Calculated properties

bare Cu(111), reaction HfCpCl3 → Hf(C5H5)Cl2* + Cl* (HfCpCl3 = trichloro(cyclopentadienyl)hafnium) at a full inhibitor layer of butanethiol (bound by BuSH → C4H9S* + ½ H2; 6.1 per nm²), less one molecule per cell,, 1.48 nm² cell by rev-vdW-DF2//r2SCAN+rVV10 (remark: not checked against measurements; a product has no bond to the surface, and might desorb) → E(adsorbed products) − E(separated reactants) 1.08 eV